Computed values

| Compound | Space group | System | Theory | Remark | Result |
|---|---|---|---|---|---|
| TaRhAu2 | P4/mmm | on the lattice of TaRhNi2 | WC | - | theoretical bandgap 0.00 eV |
| Sc6O | No. 162 | -1.5% uniaxial strain parallel to [0001] | r²SCAN-L | - | cell volume per atom 20.6 A^3/atom |
| YSc2InN | No. 123 | +1.5% uniaxial strain parallel to [110] | GGA-PBEsol | without LO-TO splitting | maximum zone-center phonon frequency (no LO-TO splitting) 486 cm-1 |
| Ta5Ru | Cmmm | +4.5% uniaxial strain along [100] | HSE | - | average DOS within approximately ±0.2 eV of the Fermi level 0.617 states/eV per atom; strain energy Es 19.04 meV atom⁻¹; σ (uniaxial, tension positive) 9.133 GPa |